Simulation summary

1. an adatom of Ti on free-standing monolayer 2H-WS2: HSE06 (remark: the same atoms are lower as another defect; not checked against measurements) binding energy of the free neutral atom to the sheet (positive if bound) 1.23 eV
2. Au adatom on a freestanding 2H-MoTe<sub>2</sub> monolayer: HSE06 (remark: not checked against measurements) binding energy of the free neutral atom to the sheet (positive if bound) 0.80 eV
3. Mo adatom on a freestanding 2H-MoSe<sub>2</sub> monolayer: HSE06 (remark: the same atoms are lower as another defect; not checked against measurements) binding energy of the free neutral atom to the sheet (positive if bound) 0.53 eV
4. interstitial W inside the layer in free-standing monolayer WSe2 (2H) under 2% biaxial compression: rev-vdW-DF2 (remark: the same atoms are lower as another defect; not checked against measurements) binding energy of the free neutral atom to the sheet (positive if bound) 2.35 eV
5. an adatom of H on free-standing monolayer MoS2 (2H) under 2% biaxial tension: rev-vdW-DF2 (remark: not checked against measurements) binding energy of the free neutral atom to the sheet (positive if bound) 0.87 eV
6. tungsten adatom on free-standing monolayer hexagonal BN: rev-vdW-DF2 (remark: not checked against measurements) binding energy of the free neutral atom to the sheet (positive if bound) 0.36 eV